DFT results

PBE run on δ-TiN, substitutional bismuth impurity at the titanium site, 1 in 16 finished: a = 4.316 angstrom, mean dopant–neighbour distance over the 6 closest atoms = 2.287 angstrom, atomic volume change ΔΩ/Ω_0 = 4.951 %
LDA run on FeCoC2O6 (R-3), Cr substituting for Co, 1 in 4 finished: a = 4.598 angstrom, lattice parameter c = 14.33 angstrom, mean dopant–neighbour distance over the 6 closest atoms = 1.980 angstrom, atomic volume change ΔΩ/Ω_0 = -0.155 %
r2SCAN run on VTaC2 (No. 123), substitutional zirconium impurity at the tantalum site, 1 in 8 finished: a = 3.080 angstrom, lattice parameter c = 4.338 angstrom, mean dopant–neighbour distance over the 6 closest atoms = 2.213 angstrom, atomic volume change ΔΩ/Ω_0 = 1.116 %
rev-vdW-DF2 run on In3GaSe4 (No. 156) finished: a = 3.983 angstrom, lattice parameter c = 16.74 angstrom